Calculated properties

With r2SCAN, we obtain for K₅Na₃S₄ (I4̄2m, #121) a calculated density of 1.84 g/cm^3, an energy relative to competing phases of 54 meV atom⁻¹ and an E_coh of 2.84 eV per atom.

Calculations on Mg(OH)₂·H₂O (P1, #1) with r²SCAN+rVV10 yield a calculated density of 2.01 g/cm^3 and an E_coh of 4.03 eV per atom.

Calculations on Ag₂HgSnTe₄ (I4̄, #82) with r²SCAN+rVV10 yield a calculated density of 6.51 g/cm^3, an energy relative to competing phases of 16 meV atom⁻¹ and an E_coh of 2.71 eV per atom.

With r2SCAN, we obtain for LaNi₂Ge₂ (I4/mmm, #139) (treated as non-magnetic) a calculated density of 7.69 g/cm^3, an E_coh of 4.90 eV per atom and a D(EF) of 0.796 per eV per atom.

Calculations on CaFeSi (P4/nmm, #129) with r2SCAN yield a calculated density of 3.57 g/cm^3, an energy relative to competing phases of 49 meV atom⁻¹, an E_coh of 4.17 eV per atom and a D(EF) of 0.09 per eV per atom.

Calculations on CaNiGe₂ (Cmcm, #63) with r2SCAN yield a calculated density of 5.56 g/cm^3, an energy relative to competing phases of -12 meV atom⁻¹, an E_coh of 4.19 eV per atom and a D(EF) of 0.42 per eV per atom.

Calculations on LiTi₂Cl₆ (P1̄, #2) with r²SCAN+rVV10 yield a calculated density of 2.71 g/cm^3, an energy relative to competing phases of 34 meV atom⁻¹ and an E_coh of 4.12 eV per atom.

Calculations on Pa2Al (R-3m) with optB86b-vdW yield a calculated density of 11.96 g/cm^3, an energy relative to competing phases of 146 meV atom⁻¹ and a D(EF) of 1.56 per eV per atom.

With PBE, we obtain for Na₃NbSe₄ (Pmn2₁, #31) a calculated density of 2.99 g/cm^3 and an E_coh of 3.56 eV per atom.

With r2SCAN, we obtain for Pm₆O₈(O₂) (C2/m, #12) a calculated density of 7.13 g/cm^3 and an energy relative to competing phases of 86 meV atom⁻¹.

Calculations on Ta₃Ir₁₃ (P4/mmm, #123) with PBE yield a calculated density of 21.09 g/cm^3, an E_coh of 7.97 eV per atom and a D(EF) of 0.68 per eV per atom.

With r²SCAN+rVV10, we obtain for Ba₄PbBr₁₀ (Immm, #71) a calculated density of 4.72 g/cm^3, an energy relative to competing phases of 32 meV atom⁻¹ and an E_coh of 4.01 eV per atom.